Calculated properties

r2SCAN+rVV10 with HSE06 band edges predicts that a film of P6_3/mmc RhTe (10-10) on P4_12_12 SiO2 (100) (remark: this method failed a lab check: a barrier's change between two metals on one substrate) has a Schottky barrier height for electrons of 3.67 eV and a Schottky barrier height for holes of 3.89 eV.